PBEsol+DMFT gives ordered ZrHf0.5Ti1.5O in #44 a largest long-lived d-shell local moment in the paramagnetic state of 0.118 Bohr magnetons, an instantaneous d-shell moment (maximum over sites) of 1.599 Bohr magnetons and an effective mass enhancement of 1.118. PBEsol+DMFT gives NbTa2N3 in #8 a largest long-lived d-shell local moment in the paramagnetic state of 0.000 Bohr magnetons, an instantaneous d-shell moment (maximum over sites) of 1.567 Bohr magnetons and an effective mass enhancement of 1.030.